Computed values

Q: What does DFT-PBEsol give for tungsten incorporated on the molybdenum sublattice (W_Mo) (site 1 of 3) in monoclinic TiMo3Al12 [Cm] (1 in 6) (remark: doubtful: the average over energy may be far from the value at the Fermi level itself, and can even change the other way)?
A: The density of states N(E) averaged over approximately EF ± 0.4 eV is 0.386 states/eV per atom.